First-principles data

| crystal | symmetry | system | functional | remark | result |
|---|---|---|---|---|---|
| K3Ag3As2 | R-3m | Ba on K's site, site 6c at 0 0 0.41 | r2SCAN+rVV10 with HSE06 band edges | - | donor level (+/0) above E_v 1.61 eV; donor level (+/0) below E_c 0.03 eV |
| GaAl7N8 | Cm | Ga vacancy | hybrid DFT (HSE06) | - | 0–0 transition energy for electron capture starting from charge state -2 2.29 eV; d_FC (electron capture, initial charge state -2) 0.69 eV; average vibrational quantum for electron capture by a centre of charge -2 78 meV; lower bound on the Huang–Rhys factor S for electron capture in charge state -2 8.9; classical nonradiative multiphonon (NMP) barrier for electron capture in charge state -2 0.92 eV; PL peak position for radiative electron capture by the -2 charge state 1.59 eV |
| Ag3BiO3 | I41 | Ag on Bi's site, site 8b at 0.1 0.78 0.63 | hybrid DFT (HSE06) | further charges may be stable | acceptor level (0/-) above E_v 0.18 eV; acceptor level (0/-) below E_c 2.44 eV; double acceptor level (-/2-) above E_v 0.93 eV; double acceptor level (-/2-) below E_c 1.69 eV |
| Ag2CdSnSe3S | Cm | V_S, at the defect's most favorable μ limit | r2SCAN+rVV10 with HSE06 band edges | further charges may be stable | formation energy at the VBM for charge state +2 1.45 eV; formation energy at the VBM for charge state +1 1.95 eV; formation energy at the VBM for charge state 0 1.69 eV |
| MgGeTe2 | R-3m | Ga_Ge, at the defect's most favorable μ limit | r2SCAN+rVV10 with HSE06 band edges | further charges may be stable | formation energy (E_F = E_g/2) 0.45 eV |
| stannite Cu2CdSiTe4 | I-42m | (001) surface, ending in half a plane of Cu over 2 Te, from the bulk band edges | r2SCAN+rVV10 | - | electron affinity χ 3.85 eV |
| FeCoAs | P-62m | - | DFT (r2SCAN) | - | heat of formation -0.03 eV per atom |
| baddeleyite-type HfO2 | - | (Cu_i–Mg_Hf) defect complex | hybrid DFT (HSE06) | - | metastable double acceptor level (-/2-) above E_v 5.59 eV; metastable double acceptor level (-/2-) below E_c 0.10 eV; metastable triple acceptor level (2-/3-) above E_v 5.08 eV; metastable triple acceptor level (2-/3-) below E_c 0.61 eV |
| scheelite-type HfSiO4 | - | (1 0 1) surface plane, O-terminated, with Si, O, O and HfO beneath | DFT (r2SCAN) | - | shift of the outer O atoms toward the vacuum, relative to the slab midplane 0.01 Å |
| HfOS | P213 | F_S | r2SCAN with HSE06 band edges | - | donor level (+/0) above E_v 3.96 eV; donor level (+/0) below E_c 0.05 eV |
| Cd2ZnTe3 | Cc | Te_Cd, Wyckoff position 4a (0.0, 0.25, 0.5) | hybrid DFT (HSE06) | further charges may be stable | double donor level (2+/+) above E_v 0.16 eV; double donor level (2+/+) below E_c 1.60 eV; donor level (+/0) above E_v 0.46 eV; donor level (+/0) below E_c 1.30 eV; transition level (0/2-) above E_v 1.49 eV; transition level (0/2-) below E_c 0.27 eV |
| Na6MgS4 | P63mc | vanadium on the Mg site | r2SCAN with HSE06 band edges | - | triple donor level (3+/2+) above E_v 0.10 eV; triple donor level (3+/2+) below E_c 3.46 eV; double donor level (2+/+) above E_v 0.81 eV; double donor level (2+/+) below E_c 2.75 eV; donor level (+/0) above E_v 2.69 eV; donor level (+/0) below E_c 0.87 eV |
| GaCrTeO6 | P42nm | (1 0 0) surface plane, terminated by 3 O, with GaCrTe beneath, from the bulk band edges | r2SCAN+U | - | ionization potential (IP) 7.96 eV |
| LiSr3IrO6 | C2/c | (001) surface, ending in Sr over O, from the bulk band edges | hybrid DFT (HSE06) | - | ionization potential (IP) 2.97 eV |
| K2Y4Cu4Se9 | C2/m | (2 0 -1) surface plane, K-terminated, with a half layer of Se, Se, Cu and YCu beneath | DFT (r2SCAN) | - | direction-averaged surface stress (tensile positive) -0.1 N/m |
| elpasolite Cs2NaErCl6 | - | Er_i | hybrid DFT (HSE06) | 4f levels left out | acceptor level (0/-) above E_v 6.30 eV; acceptor level (0/-) below E_c 0.42 eV |
| PaOTeI | R3m | - | r2SCAN+rVV10 | - | monolayer strain on release from the crystal 0.0 %; stacking period per layer in the parent crystal 7.87 Å; shortest distance between atoms in adjacent layers 4.02 Å |
| Ag2In2TeS3 | C2 | (2 0 -1) surface plane, S-terminated, with In beneath, from the bulk band edges | hybrid DFT (HSE06) | - | electron affinity χ 4.78 eV |
| A-type La2O3 | - | (N_O–Ge_La) defect complex | DFT (r2SCAN) | Ge_La–N_O(+5) may not be converged | metastable transition level (5+/4+) above E_v 0.76 eV |
| bixbyite In2O3 | Ia-3 | K_In, Wyckoff 8a (0, 0, 0), at the chemical potential limit that most favors the defect | r2SCAN with HSE06 band edges | - | formation energy at the VBM for charge state 0 5.09 eV; formation energy at the VBM for charge state -1 5.99 eV; formation energy at the VBM for charge state -2 7.44 eV |
| Rb2Ag(SCN)3 | P21/c | (0 0 1) surface plane, S-terminated, with Ag beneath | DFT (r2SCAN) | - | direction-averaged surface stress (tensile positive) 0.0 N/m |
| 2H-WSe2 | P63/mmc | N on Se's site next to a vacancy of W | hybrid DFT (HSE06) | - | total magnetization for charge state q = -2 1 Bohr magnetons; total magnetization for charge state q = -3 0 Bohr magnetons |
| Y6IrO12 | R-3 | (10-11) surface plane, O-terminated, with O and Y beneath | DFT (r2SCAN) | - | shift of the outer O atoms toward the vacuum, relative to the slab midplane -0.11 Å |
| Tm2Te3 | Fddd | V_Te (q = 0), 16e site (0.38, 0.12, 0.12), under Te-rich conditions | r2SCAN+rVV10 | - | formation energy E_f 3.98 eV |